Computed values

r2SCAN+U gives FeBiO3 [R-3] an average iron spin moment with its induced spin polarisation included of 5 μ_B.
r²SCAN predicts that Al4Ga4Mg5 [I4/m] has a C16 of -7.2 GPa.
r2SCAN+rVV10 shifted to the HSE06 gap predicts that SnBaSiS4 [P21/m] has a refractive index extrapolated to infinite wavelength of 2.50, an electronic contribution to the dielectric constant of 6.26, a n(589 nm) of 2.68, an optical birefringence (λ → ∞) of 0.075, a 589 nm birefringence of 0.094 and a direct absorption onset at α = 1 μm⁻¹ of 2.64 eV.
r²SCAN gives NbP2O7 [Pca21] a calculated density of 3.05 g/cm³.
r²SCAN predicts that Hf4RhCu3 [Pmmm] has an average Bader volume per Hf atom of 14.8 Å³, an average Bader volume per Rh atom of 22.3 Å³ and an average Bader volume per Cu atom of 17.7 Å³.
r2SCAN shifted to the HSE06 gap gives Hf2Li5F13 [C2/m] a direct absorption onset at α = 1 μm⁻¹ of 9.47 eV, a calculated offset of the absorption onset above the band gap of 0.16 eV, a direct absorption onset at α = 10 μm⁻¹ of 9.89 eV, a linear absorption coefficient (direct transitions, 589 nm) of 0.00 per μm and an ideal solar cell efficiency η (thickness L = 0.5 μm, direct absorption) of 0.0 %.
r²SCAN predicts that Al5InSr3Ba2 [P-6m2] has a real relative permittivity (n² − k²) at 633 nm of 1.6 and an Im(ε) at 633 nm of 17.
r2SCAN+rVV10 shifted to the HSE06 gap predicts that C18H32CdN6O6S2 [P-1] has a refractive index extrapolated to infinite wavelength of 1.71, an electronic contribution to the dielectric constant of 2.94, a n(589 nm) of 1.75, an optical birefringence (λ → ∞) of 0.205, a 589 nm birefringence of 0.238 and a reciprocal dispersive power of 28.